Simulation summary

Formula & Symmetry & Case & Theory & Remark & Result \\
\hline
Ti7Bi & I4/mmm & - & r2SCAN & - & lattice parameter a 4.075 angstrom; lattice constant c 17.47 angstrom \\
F2 O1 Re1 & - & ultrathin sheet & r2SCAN & - & lattice parameter a 3.711 angstrom; unit-cell edge length b 5.478 angstrom; thickness t measured between outermost atomic centres 4.565 angstrom \\
tetragonal Br2 Cs2 I4 U1 & I4/mmm & - & PET-OMat-S (machine-learned potential) & - & ω$_{max}$(Γ) of the simulation cell 188.8 cm⁻¹ \\
tetragonal Al1 Au5 Zn4 & P4/mmm & - & HISS & - & near-Fermi-level density of states (DOS, window half-width ≈ 0.2 eV) 0.200 states/eV per atom \\
BaPdAg2 & R-3m & (10-10) surface, 8.0 Å film & HSEsol & - & calculated band gap 0.00 eV \\
tetragonal Au4 In1 Sb2 Sn1 & I4/mmm & (100) face, 14.1 Å thick film & HSE06 & - & calculated band gap 0.00 eV \\
hexagonal Mo1 N6 Ta5 & P-6 & neutral Mo on the Ta site (MoTa) (site 3 of 4), 36 atoms per supercell, pure elements as reference & PET-OMat-S (machine-learned potential) & - & E$_f$ 2.14 eV \\
tetragonal Ca1 Ru1 Sn1 & P4/nmm & - & HISS & - & near-Fermi-level density of states (DOS, window half-width ≈ 0.2 eV) 0.205 states/eV per atom \\
2H-VS$_2$ & P6$_3$/mmc & ultrathin sheet, 4 monolayers & rev-vdW-DF2 & - & cleaving energy 0.42 J/m² \\
trigonal Au1 Bi1 In1 & P3m1 & Sn-for-In substitution (SnIn) (site 1 of 3), substituted fraction x = 1/12 & MS-PBEl & - & near-Fermi-level density of states (DOS, window half-width ≈ 0.4 eV) 0.383 states/eV per atom \\
monoclinic Pb5 S3 Se3 Sn1 & Cm & - & r2SCAN & - & hole effective mass m$_h$* harmonically averaged over directions 0.147 m_e; median optical transition energy E$_{med}$ 2.964 eV \\
ilmenite LiNbO$_3$ & - & vanadium-for-Nb substitution, substituted fraction x = 1/8 & N12 & doubtful: it includes the strain energy of another functional's geometry & substitutional energy 1.55 eV \\
tetragonal Mo1 Ta3 W4 & P4/mmm & (110) face, 9.0 Å thick film & r2SCAN & - & vacuum work function 4.76 eV \\
tetragonal Ti1 Zn3 Zr2 & P4/mmm & - & PET-MAD-S 1.6 (machine-learned potential) & - & lowest zone-centre optic mode frequency (negative when imaginary) 94.58 cm⁻¹ \\
monoclinic Ag1 Au1 Te1 & C2/m & (001) face, 11.1 Å thick film & r2SCAN & - & calculated lowest direct bandgap 0.292 eV \\
monoclinic B1 Hf3 Se3 & P2$_1$/m & (010) face, 8.9 Å thick film & PBEsol & - & vacuum work function 4.72 eV \\
WAlO4 & C2/m & Re substituting for Al, 1 in 8 & HSE06 & doubtful & net spin magnetisation per cell 2 μ_B \\
cubic C1 Fe3 Sn1 & Pm-3m & Pb-for-Sn substitution (PbSn), substituted fraction x = 1/8 & r2SCAN & - & near-Fermi-level density of states (DOS, window half-width ≈ 0.4 eV) 0.674 states/eV per atom; spin polarisation near the Fermi level -45.88 %; net spin magnetisation per cell 48 μ_B; maximum site-projected spin moment 2.099 μ_B \\
tetragonal Ni4 P2 Ti1 & P4$_2$/mnm & As-for-P substitution (AsP), substituted fraction x = 1/8 & r2SCAN & - & lattice parameter a 6.800 angstrom; lattice constant c 3.531 angstrom; average nearest-neighbor distance at the 6-coordinate dopant site 2.303 angstrom; change in average atomic volume 1.252 % \\
orthorhombic Nb1 Pd1 Si1 & Pnma & (010) face, 7.5 Å thick film & rMS-RPBEl & - & calculated band gap 0.00 eV \\
Nb6Mo5Rh & Immm & (001) surface, 13.5 Å film & r2SCAN & - & surface energy per unit area 2.94 J/m² \\
hexagonal Ir2 Ru3 & P-6m2 & Au-for-Ir substitution (AuIr) (site 1 of 2), 6.25% Au-doped & r2SCAN & - & lattice parameter a 2.721 angstrom; lattice constant c 21.60 angstrom; average nearest-neighbor distance at the 12-coordinate dopant site 2.730 angstrom; change in average atomic volume 0.549 % \\
triclinic Mg4 S1 Se4 Zn1 & P1 & - & HSE06 & - & formation energy -1.32 eV per atom \\
AgCu4Al2 & I4/mmm & - & PBEsol & - & incompressibility 141 GPa \\
tetragonal Al1 Co1 Cu1 Ta1 & P4mm & (110) face, 4.0 Å thick film & r2SCAN & - & nearest-neighbor distance averaged over all atoms 2.416 angstrom; slab thickness between the outermost nuclei 2.477 angstrom; shortest nearest-neighbor distance 2.349 angstrom \\
monoclinic C3 Ge2 Si3 & C2 & - & HSE06 & doubtful: it includes the strain energy of another functional's geometry & formation energy referenced to the I-42m phases of Si$_5$C$_3$ and Ge$_5$C$_3$ 28.02 meV per atom \\
monoclinic Nb1 Ta1 Ti3 & C2/m & (110) face, 12.8 Å thick film & BEEF-vdW & doubtful: it includes the strain energy of another functional's geometry & surface energy per unit area 2.16 J/m² \\
Ti2Ni2AlBi & I-42d & (110) surface, 6.2 Å film & r2SCAN & - & surface energy per unit area 1.84 J/m² \\
orthorhombic Mo2 Nb1 Ta2 V1 W2 & Cmcm & - & TPSS & - & calculated band gap 0.00 eV \\
orthorhombic Eu1 Se2 & Immm & - & SOGGA & doubtful: it includes the strain energy of another functional's geometry & formation energy -1.35 eV per atom \\
trigonal N6 Nb3 Ti1 Zr2 & P3m1 & neutral vacant N site (VN) (site 5 of 6), 48 atoms per supercell, pure elements as reference & SevenNet-0 (machine-learned potential) & - & E$_f$ 1.81 eV \\
orthorhombic In1 S1 & Pnnm & Rh-for-In substitution (RhIn), substituted fraction x = 1/16 & LDA & doubtful: it includes the strain energy of another functional's geometry & substitutional energy 0.77 eV \\